Simulation summary

r²SCAN+rVV10 run on ZrBiO₄ (P1̄, No. 2) finished: calculated E_gap = 1.32 eV
HSE run on orthorhombic dicalcium germanide finished: calculated E_g^dir = 0.71 eV, calculated energy gap including spin-orbit interaction = 0.70 eV
r²SCAN run on GaZr₄C₂(0001) surface (P6₃/mmc, No. 194) finished: γ_surf = 1.67 J m-2
HSE run on strontium peroxide (SrO₂) (Immm, No. 71) finished: heat of formation = -1.92 eV/atom; vs observed: SrO2 (I4/mmm): formation enthalpy = -2.22 eV/atom (298 K)
r²SCAN+rVV10 run on Y₅Ge₃ (P6₃/mcm, No. 193) finished: cell volume per atom = 24.9 Å³ per atom
r²SCAN run on AlInNb₆(210) surface (Pm3̄, No. 200) finished: γ_surf = 2.03 J m-2
r²SCAN+rVV10 run on ReSc₆O₁₂ (R3̄, No. 148) finished: K_0 = 183 GPa
r²SCAN run on barium stannate (BaSnO₃) (C2/c, No. 15) finished: total (electronic + ionic) dielectric constant = 9.7; vs observed: BaSnO3 (cubic perovskite, Pm-3m): static permittivity = 18
DD-r²SCANH with spin-orbit coupling run on ScCuS₂ (P3m1, No. 156) finished: DD-r²SCANH direct–fundamental gap difference E_g,dir − E_g = 0.71 eV
r²SCAN run on AlSrSiH (P3m1, No. 156) finished: shear modulus of elasticity = 44 GPa, E = 105 GPa
r²SCAN+rVV10 run on ZrMgLi₂O₄ (Imm2, No. 44) finished: cell volume per atom = 9.8 Å³ per atom
r²SCAN+rVV10 run on Ba₄Sb₂O (I4mm, No. 107) finished: calculated E_gap = 0.91 eV
r²SCAN run on tetragonal hafnium oxide finished: hole polaron level depth (ε_pol − E_VBM) = 2.08 eV, self-trapping energy E_ST of a hole = 0.581 eV
r²SCAN run on MnY₂SbO₇ (Imma, No. 74) finished: magnetic moment = 0.00 Bohr magnetons per atom
r²SCAN run on Pd₃NaB(0001) surface (P6/mmm, No. 191) finished: work function Φ = 3.55 eV
r²SCAN run on ScPtAl (Pnma) finished: equilibrium crystal shape (ECS) elongation = 1.02, equilibrium morphology flatness = 1.132, fractional area of the dominant set of symmetry-equivalent faces on the Wulff polyhedron = 23 %, mean surface energy of the equilibrium morphology = 1.63 J m-2, E_f of a 5 nm nanoparticle = -1.011 eV/atom, Wulff shape sphericity Ψ = 0.96